Calculated properties

Formula  Symmetry  Functional  Remark  ΔE_f [eV per atom]
L12 NiAu3  -  PET-OMat-S (machine-learned potential)  -  0.1
Al1 In1 Li2 Se4  I-4  vdW-DF2  -  -1.1
I2 Se2 Sn3  C2/m  PET-OMAD-S (machine-learned potential)  doubtful: it relaxed to a cell whose proportions differ from the given one's by over 8%  -0.5
BiAs2PS6  Pm  PET-MAD-S 1.6+D3(BJ) (machine-learned potential)  -  -0.2
ordered Sn0.375Si0.625  P-43m  DFT (PBEsol)  -  0.1
Rb2HgGeSe4  I-42m  optB88-vdW  doubtful: it includes the strain energy of another functional's geometry  -0.7
Cd3 P4 Sb4 Zn1  P1  r2SCAN+SOC  -  -0.1
Au1 C1 N1  P6mm  r2SCAN meta-GGA  doubtful: it includes the strain energy of another functional's geometry  0.3
Pt2Mo-type MoNi2  Immm  vdW-DF-C09  -  -0.1
InCdBiBr6  P312  rev-vdW-DF2  doubtful: it includes the strain energy of another functional's geometry  -1.0
In3 Mg1 Sr2  Cm  DFT (PBEsol)  -  -0.4
Au2 Cu1 V1  I-4m2  r2SCAN meta-GGA  not the ground state  0.0
Mg1 Pb2 Sn2 Te5  Imm2  DFT (PBEsol)  -  -0.4
Al3 Cu2 Pt1 Rh2  Cmm2  HSE06 hybrid DFT  -  -0.7
YAgSe2  P212121  HSE06 hybrid DFT  -  -1.4
Al2 As3 Ga1  P3m1  DFT (PBEsol)  -  -0.4
Ga1 Ru1 Zr1  Imma  PET-OMat-S (machine-learned potential)  -  -0.5
Al1 Ba2 Nb1 O6  P4/mmm  optB86b-vdW  doubtful: it includes the strain energy of another functional's geometry  -3.2
Ag1 Cl6 Ta1  R-3  r2SCAN meta-GGA  -  -1.4
Ba1 Mg1 Se4 Ti1  P4/nbm  SevenNet-0 (machine-learned potential)  -  -1.4
Pt3Ni3Ge2Si  P-62m  HSE06 hybrid DFT  doubtful: it includes the strain energy of another functional's geometry  -0.6
Nb2Ni3Co  R-3m  MACE-MPA-0 (machine-learned potential)  -  -0.2
C1 N3 V2 Zr2  Pm  HSE06 hybrid DFT  doubtful: it includes the strain energy of another functional's geometry  -1.2
Al2 Ca1 O6 Sn1  R3  MACE-MPA-0 (machine-learned potential)  -  -2.7